transition-state theory on optB88-vdW//r2SCAN+rVV10 gives the reaction O-H* + Ru(EtCp)(NC4H4) → O-Ru(EtCp)* + pyrrole (Ru(EtCp)(NC4H4) = (ethylcyclopentadienyl)(pyrrolyl)ruthenium) at a full inhibitor layer of acetic acid (bound by AcOH + OH* → C2H3O2* + H2O; 3.4 per nm²), less one molecule per cell, on amorphous SiO₂ with 4.1 OH/nm² (10 Pa gas pressure, 1.45 nm² cell) (remark: not checked against measurements; one patch of a glass that a learned potential made; the slab has a lower form; with estimated vibrations) an activation energy of the reaction from the adsorbed state, from the local Arrhenius slope at 250 °C of 1.25 eV, a log10[k(250 °C)/s⁻¹] for the adsorbed precursor state reacting of 0.1, a log10 of the reverse rate constant in s⁻¹ at 250 °C of 9.7, an Ea for desorption of the gaseous product (Arrhenius, 250 °C) of 0.59 eV, a lg(k_des/s⁻¹) for gaseous product desorption, T = 250 °C of 12.0 and a log10 of the reaction probability per surface collision at 250 °C of -6.4.
transition-state theory on r2SCAN+rVV10 gives the reaction Ru(EtCp)(NC4H4) → C11H12NRu* + H* (by C-H scission; Ru(EtCp)(NC4H4) = (ethylcyclopentadienyl)(pyrrolyl)ruthenium) on pristine Cu(111) (10 Pa gas pressure, 0.88 nm² cell) (remark: this method missed its lab check on sticking probabilities; a lower, reacted state exists; crowded by its periodic images; with estimated vibrations) an activation energy of the reaction from the adsorbed state, from the local Arrhenius slope at 250 °C of 1.38 eV, a log10 of the pre-exponential factor for the reaction from the adsorbed state in s⁻¹ at 250 °C of 13.7, a log10[k(250 °C)/s⁻¹] for the adsorbed precursor state reacting of 0.5, a log10 of the reverse rate constant in s⁻¹ at 250 °C of 0.4 and a log10 of the reaction probability per surface collision at 250 °C of -3.0.
transition-state theory on ωB97M-V//r2SCAN+rVV10 predicts that the reaction N-H* + Si2H6 → N-SiH2(SiH3)* + H2 on amorphous Si3N4 with 4.3 NH2 and 4.3 NH per nm² (1.16 nm² cell, gas at 10 Pa) (remark: r2SCAN+rVV10 missed its lab check on sticking probabilities; a lower path may exist; its edge-sharing tetrahedra may be unusually reactive; one patch of a glass that a learned potential made; the slab has a lower form) has an activation energy of the reaction from the adsorbed state, from the local Arrhenius slope at 250 °C of 1.47 eV, a log10[k(250 °C)/s⁻¹] for the adsorbed precursor state reacting of -2.6, a log10 of the reverse rate constant in s⁻¹ at 250 °C of -7.3 and a log10 of the reaction probability per surface collision at 250 °C of -14.0.
transition-state theory on rev-vdW-DF2//r2SCAN+rVV10 gives the reaction Hf(NMe2)4 → C8H23HfN4* + H* (by C-H scission; Hf(NMe2)4 = tetrakis(dimethylamido)hafnium) at a full inhibitor layer of (diethylamino)trimethylsilane (bound by SiMe3(NEt2) → SiC7H18N* + ½ H2; 2.0 per nm²), less one molecule per cell, on pristine W(110) (10 Pa gas pressure, 1.48 nm² cell) (remark: not checked against measurements; an unconfirmed saddle; with estimated vibrations) an activation energy of the reaction from the adsorbed state, from the local Arrhenius slope at 250 °C of 0.18 eV, a log10[k(250 °C)/s⁻¹] for the adsorbed precursor state reacting of 11.4, a log10 of the reverse rate constant in s⁻¹ at 250 °C of 2.7 and a log10 of the reaction probability per surface collision at 250 °C of 0.0.
transition-state theory on r2SCAN+rVV10 predicts that the reaction Ru(chd)(CO)3 → C9H7O3Ru* + H* (by C-H scission; Ru(chd)(CO)3 = tricarbonyl(1,3-cyclohexadiene)ruthenium) at a full inhibitor layer of acetic acid (bound by AcOH → C2H3O2* + ½ H2; 7.6 per nm²), less one molecule per cell, on pristine Ru(0001) (10 Pa gas pressure, 1.57 nm² cell) (remark: not checked against measurements; with estimated vibrations) has an activation energy of the reaction from the adsorbed state, from the local Arrhenius slope at 250 °C of 1.65 eV, a log10 of the pre-exponential factor for the reaction from the adsorbed state in s⁻¹ at 250 °C of 10.2, a log10[k(250 °C)/s⁻¹] for the adsorbed precursor state reacting of -5.7 and a log10 of the reaction probability per surface collision at 250 °C of -19.8.
transition-state theory on ωB97M-V//r2SCAN+rVV10 gives the reaction O-H* + HfCl4 → O-HfCl3* + HCl at a full inhibitor layer of butylamine (bound by BuNH2 + OH* → C4H10N* + H2O; 4.2 per nm²), less one molecule per cell, on amorphous HfO2 with 6.7 OH per nm² (1.19 nm² cell, gas at 10 Pa) (remark: not checked against measurements; an unconfirmed saddle; one patch of a glass that a learned potential made; with estimated vibrations) an activation energy of the reaction from the adsorbed state, from the local Arrhenius slope at 250 °C of 1.13 eV, a log10[k(250 °C)/s⁻¹] for the adsorbed precursor state reacting of 2.2, a log10 of the reverse rate constant in s⁻¹ at 250 °C of 11.8 and a log10 of the reaction probability per surface collision at 250 °C of 0.0.
transition-state theory on optB88-vdW//r2SCAN+rVV10 predicts that the reaction O-H* + Ru(tmm)(CO)3 → O-Ru(CO)3(tmm·H)* (Ru(tmm)(CO)3 = tricarbonyl(trimethylenemethane)ruthenium) at a full inhibitor layer of acetylacetone (enol) (bound by Hacac + OH* → C5H7O2* + H2O; 2.0 per nm²) on amorphous TiO2 with 4.1 OH per nm² (1.46 nm² cell, gas at 10 Pa) (remark: not checked against measurements; from a constrained structure, not a true saddle; one patch of a glass that a learned potential made; with estimated vibrations) has an activation energy of the reaction from the adsorbed state, from the local Arrhenius slope at 250 °C of 1.37 eV, a log10[k(250 °C)/s⁻¹] for the adsorbed precursor state reacting of -0.5, a log10 of the reverse rate constant in s⁻¹ at 250 °C of 4.9 and a log10 of the one-way (forward) rate per site in s⁻¹ at 250 °C, with no reverse reaction of -5.0.
transition-state theory on rev-vdW-DF2//r2SCAN+rVV10 predicts that the reaction [C4H9O3P]H* + RuCp2 → [C4H9O3P]Ru(C5H5)* + CpH (RuCp2 = bis(cyclopentadienyl)ruthenium) at a full inhibitor layer of butylphosphonic acid (bound by BuPO3H2 → PC4H10O3* + ½ H2; 5.6 per nm²) on bare TiN(100) surface (10 Pa gas pressure, 1.78 nm² cell) (remark: not checked against measurements; from a constrained structure, not a true saddle; its electronic state is in doubt; with estimated vibrations) has an activation energy of the reaction from the adsorbed state, from the local Arrhenius slope at 250 °C of 9.07 eV and a log10[k(250 °C)/s⁻¹] for the adsorbed precursor state reacting of -74.7.
transition-state theory on optB88-vdW//r2SCAN+rVV10 gives the reaction O-H* + AlMe3 → O-AlMe2* + CH4 (AlMe3 = trimethylaluminium) at a full inhibitor layer of bis(dimethylamino)dimethylsilane (bound by SiMe2(NMe2)2 + H* → SiC4H12N* + C2H7N; 1.8 per nm²), less one molecule per cell, on amorphous Al₂O₃ with 7.2 OH/nm² (10 Pa gas pressure, 1.11 nm² cell) (remark: not checked against measurements; one patch of a glass that a learned potential made; the slab has a lower form; with estimated vibrations) an activation energy of the reaction from the adsorbed state, from the local Arrhenius slope at 250 °C of 0.79 eV, a log10[k(250 °C)/s⁻¹] for the adsorbed precursor state reacting of 5.5, a log10 of the reverse rate constant in s⁻¹ at 250 °C of -7.9, an Ea for desorption of the gaseous product (Arrhenius, 250 °C) of 0.23 eV, a lg(k_des/s⁻¹) for gaseous product desorption, T = 250 °C of 10.9 and a log10 of the reaction probability per surface collision at 250 °C of 0.0.